Calculated properties

intermetallic Mg4GaSn5 in P4/mmm / r²SCAN / 589 nm reflectivity 71.30 % / refractive index at 193 nm 0.235 / absorption index k at 193 nm 2.053